## Ag₅AuIn₂ in Pbam, #55
DFT-r2SCAN results
DOS at EF with SOC: 0.27 per eV per atom

## Cs3Ge2Cl9 in P3m1
r²SCAN+SOC results
valence-band spin-splitting energy: 2 meV
conduction band spin-splitting energy: 0.00 meV

## GdRuB₂ in Pnma, #62
DFT-r2SCAN results
gadolinium electric field gradient (Vzz): 10.1 ×10²¹ V/m²
ηQ(Gd): 0.49
abs(CQ) for Gd: 312 MHz
highest NQR transition frequency for Gd: 162 MHz
ruthenium electric field gradient (Vzz): 8.22 ×10²¹ V/m²
ηQ(Ru): 0.60

## C₁₂H₈Cu₃N₁₄O₆ in P1̄, #2
r²SCAN+rVV10 results
electron effective mass at 24° from [111]: 13 m0
me* at 20° from b: 19 m0